We ran BEEF-vdW on ScNbO4 [Pnc2] and found that its median optical transition energy is 6.559 eV.

We ran hybrid DFT (HSE06) on CaAg2SiS4 [I222] and found that its median optical transition energy is 6.673 eV.

When ordered B₂CSe₀.₅S₀.₅ [I4̄, tetragonal] is calculated with hybrid DFT (HSE06), the median optical transition energy is 8.362 eV and the ΔH_mix relative to B₂CS (I4̄2d) and B₂CSe (I4̄2d) is 14.58 meV per atom.

We ran LC-ωPBE on Au1 Cu1 S4 [P2/c, monoclinic] and found that its median optical transition energy is 8.547 eV.

We ran DFT (PBEsol) on Mg1 O3 Sn2 [Pmn2₁, orthorhombic] and found that its median optical transition energy is 3.412 eV.

When ordered Sn₀.₂₅Si₀.₇₅ [P1, triclinic] is calculated with DFT (PBEsol), the median optical transition energy is 2.270 eV and the ΔH_mix from the P43212 end members Si and Sn is 90.30 meV per atom.

When Ag1 Ba1 Te3 Y1 [Cmcm, orthorhombic] is calculated with hybrid DFT (HSE06), the median optical transition energy is 4.743 eV.

When ordered K₀.₂₅Na₀.₇₅HS [P1, triclinic] is calculated with evGW0@r²SCAN, the median optical transition energy is 10.66 eV.

We ran LAK on alpha-PbO2-type GeO₂ and found that its median optical transition energy is 11.95 eV.

When ordered LaBiO₂I₁.₅Br₀.₅ [I4mm, tetragonal] is calculated with evGW0@r²SCAN, the median optical transition energy is 7.503 eV.

We ran DD-RSH-CAM on Cl6 In2 La1 Tl1 [R3, rhombohedral] and found that its median optical transition energy is 8.403 eV.

When ordered LiCl₀.₇₅Br₀.₂₅ [Pm3̄m, cubic] is calculated with DFT (PBEsol), the median optical transition energy is 9.507 eV.

We ran SCAN+rVV10 on ordered MgAs₀.₅P₃.₅ [P1, triclinic] and found that its median optical transition energy is 4.769 eV.

We ran B3PW91 on Be1 S1 [P4₂/mnm, tetragonal] and found that its median optical transition energy is 8.946 eV.

We ran DFT (PBEsol) on ordered Mg₀.₁₂₅Zn₀.₈₇₅O [I4̄m2, tetragonal] and found that its median optical transition energy is 6.766 eV.

When Na3 P1 S4 [Pmn2₁, orthorhombic] is calculated with DFT (r2SCAN), the median optical transition energy is 7.829 eV.

We ran MS1 on CsNa2CuO2 [Fmmm] and found that its median optical transition energy is 6.165 eV.

When ordered Cs₀.₅Rb₀.₅ICl₆ [R3̄m, rhombohedral] is calculated with hybrid DFT (HSE06), the median optical transition energy is 5.749 eV and the ΔH_mix relative to CsICl₆ (R3̄m) and RbICl₆ (R3̄m) is 0.042 meV per atom.

We ran revTPSS on CsRbLiSb [P21/m] and found that its median optical transition energy is 2.860 eV.

When ordered Hf₀.₅Zr₀.₅S₂ [C2/c, monoclinic] is calculated with LC-ωPBE, the median optical transition energy is 11.38 eV.

When Al1 Ga1 Mg1 S3 Se1 [Cm, monoclinic] is calculated with WC, the median optical transition energy is 6.005 eV.

We ran HSEsol on stannite Cu₂CdGeSe₄ and found that its median optical transition energy is 4.361 eV.

When zircon-type LuVO4 [I41/amd] is calculated with DD-RSH-CAM, the median optical transition energy is 10.58 eV.

When Ag1 Sc1 Se1 Sr1 Te2 [Cmc2₁, orthorhombic] is calculated with r²SCANh, the median optical transition energy is 4.697 eV.